Calculated properties

When the gas-phase reaction RhF$_{6}$ + CH$_{3}$OH → Rh(CH$_{3}$O)F$_{5}$ + HF is calculated with PW6B95-D3(BJ)//ωB97X-D3(BJ) (remark: the same calculation in ωB97M-V missed its lab check on activation energies; spin-contaminated; part of the path wasn't followed, so the barrier may be higher), the enthalpy of the doublet transition state relative to the separated reactants at 298 K is 28.3 kJ mol⁻¹. We ran ωB97M-V//ωB97X-D3(BJ) on gas-phase Al(CH$_{3}$CH(CH$_{3}$)O)(CH$_{3}$)$_{2}$ + CH$_{3}$OH → Al(CH$_{3}$CH(CH$_{3}$)O)(CH$_{3}$O)(CH$_{3}$) + CH$_{4}$ (remark: this method missed its lab check on activation energies) and found that its enthalpy barrier at 298 K with respect to the free reactants on the singlet potential energy surface is -14.9 kJ mol⁻¹. We ran r2SCAN-D4//ωB97X-D3(BJ) on the gas-phase oxygen transfer Rh(EtCp) + N2O → RhO(EtCp) + N2 (remark: the same calculation in ωB97M-V missed its lab check on activation energies; a far lower saddle may exist) and found that its activation enthalpy at 298 K relative to the separated reactants on the triplet surface is -80.4 kJ mol⁻¹. We ran CCSD(T)//ωB97X-D3(BJ) (ωB97X-V for some structures) on the gas-phase silylation NiCl2 + SiH2Cl2 → Ni(SiHCl2)Cl + HCl (remark: not checked against measurements; the saddle lies below the separated products; a large T1 diagnostic; its basis overbinds saddles with such heavy atoms, so the barrier is probably too low) and found that its enthalpy barrier at 298 K with respect to the free reactants on the singlet potential energy surface is 20.7 kJ mol⁻¹. When the protolysis SiH$_{3}$N(CH$_{3}$)$_{2}$ + CH$_{3}$CH$_{2}$OH → SiH$_{2}$(N(CH$_{3}$)$_{2}$)(OCH$_{2}$CH$_{3}$) + H$_{2}$ (gas phase) is calculated with r2SCAN-D4//ωB97X-D3(BJ) (remark: the same calculation in ωB97M-V missed its lab check on activation energies), the enthalpy barrier at 298 K with respect to the free reactants on the singlet potential energy surface is 92.7 kJ mol⁻¹. We ran r2SCAN-D4//ωB97X-D3(BJ) on the abstraction reaction CoCl$_{2}$ + SiCl$_{3}$ → CoCl + SiCl$_{4}$ in the gas phase (remark: the same calculation in ωB97M-V missed its lab check on activation energies; the saddle lies below the separated products) and found that its activation enthalpy at 298 K relative to the separated reactants on the triplet surface is -133.2 kJ mol⁻¹. We ran PW6B95-D3(BJ)//ωB97X-D3(BJ) on the gas-phase abstraction Ir(EtCp)(CO)2 + NH$_{2}$ → Ir(cyclo[C(CHCH$_{3}$)CHCHCHCH])(CO)$_{2}$ + NH$_{3}$ (remark: the same calculation in ωB97M-V missed its lab check on activation energies) and found that its enthalpy of the doublet transition state relative to the separated reactants at 298 K is 10.0 kJ mol⁻¹. When the gas-phase abstraction Ru(cymene)(chd) + CH3 → Ru(cyclo[CH2CHCHCHCHCH])(cymene) + CH4 (chd: 1,3-cyclohexadiene, cymene: p-cymene) is calculated with ωB97M-V//ωB97X-D3(BJ) (remark: this method missed its lab check on activation energies), the enthalpy of the doublet transition state relative to the separated reactants at 298 K is 31.8 kJ mol⁻¹. We ran PBE0-D3(BJ)//ωB97X-D3(BJ) on the gas-phase protolysis MoCp2Cl2 + N2H4 → Mo(NH2NH)CpCl2 + CpH (remark: the same calculation in ωB97M-V missed its lab check on activation energies; a far lower saddle may exist) and found that its enthalpy barrier at 298 K with respect to the free reactants on the singlet potential energy surface is 67.5 kJ mol⁻¹. When the gas-phase reaction WO(CH$_{3}$O)Cl$_{3}$ + CH$_{3}$OH → WO(CH$_{3}$O)$_{2}$Cl$_{2}$ + HCl is calculated with CCSD(T)//ωB97X-D3(BJ) (remark: the same calculation in ωB97M-V missed its lab check on activation energies; its basis overbinds saddles with such heavy atoms, so the barrier is probably too low), the enthalpy barrier at 298 K with respect to the free reactants on the singlet potential energy surface is -14.4 kJ mol⁻¹. We ran r2SCAN-D4//ωB97X-D3(BJ) on the gas-phase ligand exchange MoH2Cp2 + TiCl$_{4}$ = MoHClCp2 + TiHCl$_{3}$ (remark: not checked against measurements; the saddle lies below the separated products) and found that its enthalpy barrier at 298 K with respect to the free reactants on the singlet potential energy surface is 86.2 kJ mol⁻¹. We ran r2SCAN-D4//ωB97X-D3(BJ) on the oxidative addition RhCl(PF3)(g) + HF(g) → RhHClF(PF3)(g) (remark: the same calculation in ωB97M-V missed its lab check on activation energies) and found that its enthalpy barrier at 298 K with respect to the free reactants on the singlet potential energy surface is -19.6 kJ mol⁻¹. We ran ωB97M-V//ωB97X-D3(BJ) on the gas-phase silylation SiH2I2 + SiH2Cl2 → SiHCl2SiHI2 + H2 (remark: not checked against measurements) and found that its enthalpy barrier at 298 K with respect to the free reactants on the singlet potential energy surface is 267.2 kJ mol⁻¹. When the gas-phase formation of MoO$_{2}$(SiCl$_{3}$)Br and SiBrCl$_{3}$ from MoO$_{2}$Br$_{2}$ and Si$_{2}$Cl$_{6}$ by silylation is calculated with PBE0-D3(BJ)//ωB97X-D3(BJ) (remark: not checked against measurements), the enthalpy barrier at 298 K with respect to the free reactants on the singlet potential energy surface is 216.0 kJ mol⁻¹. When the gas-phase oxidative addition Pt(CH$_{3}$)$_{2}$(cod) + PH$_{3}$ → PtH(CH$_{3}$)$_{2}$(PH$_{2}$)(cod) (cod: 1,5-cyclooctadiene) is calculated with PBE0-D3(BJ)//ωB97X-D3(BJ) (remark: the same calculation in ωB97M-V missed its lab check on activation energies), the enthalpy barrier at 298 K with respect to the free reactants on the singlet potential energy surface is 75.7 kJ mol⁻¹. When the gas-phase protolysis RhCl(CO)2 + CH3C(O)OH → Rh(CH3C(O)O)(CO)2 + HCl is calculated with ωB97M-V//ωB97X-D3(BJ) (remark: this method missed its lab check on activation energies), the enthalpy barrier at 298 K with respect to the free reactants on the singlet potential energy surface is -26.7 kJ mol⁻¹.